First-principles data

[RPBE on rescaled r²SCAN geometries] copper dialuminide (CuAl₂) (I4/mcm, No. 140), Iᵢ, HI and H₂ partial pressures of 1 bar each, compound formation neglected (remark: not checked against measurements; the small cell strains the interstitial, raising its energy): log₁₀ solubility of I (I/host atomic ratio) at 100 °C = -59.7, log₁₀ solubility of I (I/host atomic ratio) at 400 °C = -35.2, log₁₀ solubility of I (I/host atomic ratio) at 800 °C = -23.7
[HSE06 on r²SCAN geometries] melt-quenched amorphous InGaZnO₄ (quench rate 270 K/ps), Zn atom (bonded to 4 O; 2.70 Å from the defect) at interstitial H (charge -1; as a hydroxyl; nearest metals Ga at 2.2 Å, Ga at 2.3 Å, Ga at 2.6 Å, Zn at 2.7 Å and Ga at 2.8 Å) (remark: such values missed their lab check; a learned potential made the glass; metals trap two of the electrons, and in HSE06 such forms are almost never as stable as charge +1; includes a lasting rearrangement of the glass): nuclear quadrupole coupling constant C_Q of ⁶⁷Zn = -31.5 MHz
[LAK ΔSCF on r²SCAN geometries] amorphous In-Ga-Zn-O (In:Ga:Zn = 5:1:6), hydroxyl's O at interstitial H (charge +1) (remark: a learned potential made the glass; without the cell's charged background, about 0.2 eV higher per unit of positive charge; some sites include a lasting rearrangement of the glass): mean O 1s core-level binding-energy shift over 16 sites (relative to the O mean in the defect-free film) = 1.74 eV, lowest O 1s core-level shift among 16 sites, relative to the mean O 1s binding energy of the defect-free film = 1.29 eV, O 1s binding energy minus its mean over O atoms in the defect-free film, highest of 16 sites = 2.22 eV, average O 1s binding energy of the 8 sites bonded to 2 In and 1 Zn minus the average for O in the defect-free film = 1.73 eV, average O 1s binding energy of the 5 sites bonded to 1 In and 2 Zn minus the average for O in the defect-free film = 1.56 eV
[ωB97M-V//ωB97X-D3(BJ)] gaseous Al(dmae), name: (2-dimethylaminoethoxo)aluminium (remark: not checked against measurements): IE_v = 7.25 eV, adiabatic ionization energy = 6.87 eV
[r²SCAN-D4/SMD//B3LYP-D4 with no outer waters] aqueous conversion of [Cr(C2H8N2)(H2O)4]³⁺ (octahedral, quartet, ligand bound by 2 amine N) to [Cr(C2H9N2)(OH)(H2O)4]³⁺ (octahedral, quartet, ligand bound by 1 amine N, protonated at amine N), balanced by liquid water; ligand, in any protonation state: ethylenediamine (remark: not checked against measurements): standard Gibbs energy difference (products − reactants) at 25 °C = -4.2 kJ mol⁻¹
[LDA] Y-substituted wurtzite GaN (16.7% cation-site substitution), cell relaxed to zero stress, single Ga₄₀Y₈N₄₈ SQS, all units switched together via the layered hexagonal phase: P_s along c (ΔP/2) = 122.7 μC/cm²
[harmonic transition-state theory on rev-vdW-DF2] reaction N₂H₄* + O* → NH₂NH* + OH* on the Mo(111) surface (remark: this method missed its lab check on barriers): log10 of the forward rate coefficient in s⁻¹ per surface site at 200 °C, for unit coverages of the reactants = 12.8, log10 of the forward rate coefficient in s⁻¹ per surface site at 300 °C, for unit coverages of the reactants = 12.8, log10 of the forward rate coefficient in s⁻¹ per surface site at 400 °C, for unit coverages of the reactants = 12.8, lg(k_rev/s⁻¹) at 300 °C, site-normalised, unit coverages = 7.7
[r2SCAN] amorphous In-Ga-Zn-O (In:Ga:Zn = 1:1:4), O atom (bonded to 1 In and 3 Zn; 3.62 Å from the defect) at an O vacancy (charge 0; the missing O was bonded to 1 Ga and 3 Zn; nearest metals Zn at 1.5 Å, Ga at 1.6 Å, Zn at 2.2 Å, Zn at 2.6 Å and Zn at 2.8 Å) (remark: such values missed their lab check; a learned potential made the glass; includes a lasting rearrangement of the glass): nuclear quadrupole coupling constant C_Q of ¹⁷O = -1.92 MHz, quadrupole asymmetry parameter η = 0.73
[r²SCAN + T-matrix and Boltzmann transport] wurtzite aluminum nitride, Ni_Al, charge state 0, 3 unpaired spins, defect concentration 1e20 cm⁻³, isotropic average (remark: this method missed its lab check; leaves out scattering by the defect's spin or reorientation): reduction in lattice thermal conductivity at 300 K = 46 %, extra thermal resistivity at T = 300 K = 2.5 m K/kW
[optB88-vdW//rev-vdW-DF2] bond-breaking step that turns adsorbed CH₂CHCHCH₂ into adsorbed CH₂CHCHCH plus hydrogen adatom on N/Ti-terminated TiN(100) (remark: not checked against measurements): reaction energy with each species adsorbed separately = 1.40 eV
[detailed balance with unit sticking on r²SCAN+rVV10//rev-vdW-DF2] Al(CH3CH(CH2)CH3)3 adsorbed on Al-terminated γ-TiAl(110) (remark: the same calculation in rev-vdW-DF2 missed its lab check on binding energies; some starts fell apart, so it may be short-lived; the slab's lower magnetic state isn't used): common logarithm of the desorption rate coefficient k_des in s⁻¹ at 200 °C = 6.6, common logarithm of the desorption rate coefficient k_des in s⁻¹ at 300 °C = 8.8, common logarithm of the desorption rate coefficient k_des in s⁻¹ at 400 °C = 10.3
[transition-state theory on rev-vdW-DF2//r²SCAN+rVV10] W(110) (clean surface), bis(tert-butylimido)bis(dimethylamido)molybdenum adsorbed on a full inhibitor layer of butanethiol (bound by BuSH → C4H9* + S* + ½ H2; 2.7 per nm²), lateral cell area 1.48 nm², under 10 Pa of gas (remark: not checked against measurements; the inhibitors move aside, over an unknown barrier; with estimated vibrations): log10 θ_eq of the intact molecule at 250 °C, neglecting reactions = -9.6
[ωB97X-D3(BJ)] gaseous TiCl4(OMe2), name: tetrachloro(dimethyl ether)titanium: largest Cl–Ti–O bond angle = 177 degrees
[detailed balance with unit sticking on optB88-vdW//rev-vdW-DF2] RhH(CO)₄ adsorbed on the Rh(111) surface (remark: the same calculation in rev-vdW-DF2 missed its lab check on binding energies; a bond is so stretched that an adsorbate may be little more than its pieces; some starts fell apart, so it may be short-lived): common logarithm of the desorption rate coefficient k_des in s⁻¹ at 200 °C = -20.1, common logarithm of the desorption rate coefficient k_des in s⁻¹ at 300 °C = -13.4, common logarithm of the desorption rate coefficient k_des in s⁻¹ at 400 °C = -8.7
[r²SCAN+rVV10] H2S adsorbed on bare zinc-blende ZnS(110), associative (non-dissociative) adsorption at 0.82 nm⁻²: closest bonding distance of adsorbate S to surface Zn = 2.46 Å, shortest hydrogen bond (S-H···S), adsorbate H to acceptor = 2.46 Å, maximum change in S–H bond length upon adsorption = 0.019 Å
[HSE06 ΔSCF] non-crystalline La₂O₃ layer over a non-crystalline SiO₂ underlayer, O atom (bonded to 1 Si at 1.57 Å and 1 La at 2.34 Å with an angle of 120°; 1.3 Å into the amorphous SiO2 from the interface) in a stack (remark: atoms' shifts narrowly missed their lab check; one small model of the interface; includes this model's interface dipole): ΔBE(O 1s) vs. the amorphous La₂O₃ interior mean = 0.85 eV
[r²SCAN + defect scattering theory] VSi2 (P6222), interstitial Si (remark: not checked against measurements; only the initial slope, as a whole at.% may add far less; another form has nearly the same energy): orientationally averaged specific residual resistivity (dilute limit) = 64.9 μΩ cm per at.%, Δρ_0,a/c in the dilute limit = 82.1 μΩ cm per at.%, dilute-limit defect resistivity per at.% for current along c = 30.5 μΩ cm per at.%
[HSE06 at r²SCAN's lattice] diamond (carbon), As_C-Cᵢ pair, charge 0, Cs symmetry, local vibrational mode: the highest of 4 found about its light atoms, mainly a stretch of C-C (remark: the defect's name may not fit its relaxed structure; the defect has a further local mode, which wasn't calculated): harmonic frequency = 1859 1/cm
[HSE06] oxygen interstitial (O_i) in a-In-Ga-Zn-O with In:Ga:Zn = 4:1:1, at a site where it rests at charge 0 as a peroxide ion, with O bonded to In at 2.21 Å, In at 2.24 Å, and O bonded to In at 2.16 Å, In at 2.19 Å, In at 2.36 Å, Fermi level at the conduction band minimum, against ½O2 (remark: a learned potential made the glass; not checked against measurements, and a related check on crystals missed; one site in one model): ΔE_f (charge 0) = 0.81 eV, ΔE_f (charge -2) = -0.47 eV
[HSE06] zinc blende ZnSe (F4̄3m, No. 216), Zr_Zn, chemical potentials referenced to the elemental phases (remark: a hybrid suits this metal reservoir poorly; not checked against measurements): formation energy ΔE_f with the Fermi level at the center of the bandgap = 0.14 eV, lowest-formation-energy charge state at midgap = 2 e, defect formation energy of the +2 charge state for E_F at the valence band edge = -2.28 eV, defect formation energy of the +1 charge state for E_F at the valence band edge = -0.97 eV, defect formation energy of the 0 charge state for E_F at the valence band edge = 1.25 eV
[transition-state theory on r²SCAN+rVV10] hydrogen-terminated silicon (111) with one Si-H bond per top-layer atom, etch step (*Si)GeHCl2 + H2O(g) → *SiH + GeHCl2(OH)(g) (H2O breaking the last Ge-Si back bond), computational cell spanning 1.15 nm² in the surface plane (remark: this method missed its lab check on barriers): log10 of the forward rate per vacant site (s⁻¹) from the gas at a reactant partial pressure of 1 Torr and 25 °C = -26.7, log10 of the forward rate per vacant site (s⁻¹) from the gas at a reactant partial pressure of 1 Torr and 250 °C = -14.3, log10 of the forward rate per vacant site (s⁻¹) from the gas at a reactant partial pressure of 1 Torr and 600 °C = -7.6, log₁₀ of the surface reaction rate constant k (s⁻¹) from the adsorbed state at 25 °C = -21.8, log₁₀ of the surface reaction rate constant k (s⁻¹) from the adsorbed state at 250 °C = -7.9, log₁₀ of the surface reaction rate constant k (s⁻¹) from the adsorbed state at 600 °C = -0.6
[B3LYP-D4/C-PCM] reaction intermediate for cleavage of the Ga–N bond in Ga(OH)₂(H₂O)-NHGa(OH)₂(H₂O) (GaN cluster model) by H₃PO₄ in aqueous solution, 3 further explicit waters, etchant at 1 mol/L, a path on which the metal first binds the new group; at this point: with the bond whole and a new group other than water on the metal: r(Ga–N_leaving) = 1.970 Å
[RPBE//rev-vdW-DF2] CH₃N(C)CHCN(CH)CH₃ adsorbed on the Co(0001) surface (remark: the same calculation in rev-vdW-DF2 missed its lab check): energy of formation from CH₄(g), NH₃(g) and H₂(g) = 9.98 eV
[r2SCAN] SiOCH/NiAl(110) interface with a thin melt-quenched SiOCH layer on CsCl-type NiAl, surface cell of 93 Å², layer of 61 atoms/nm², ensemble average over 2 samples (remark: not checked against measurements; a learned potential made the layer): fraction of reflected electrons with conserved in-plane wavevector = 0.32, proportion of electrons scattered into another band on reflection = 0.14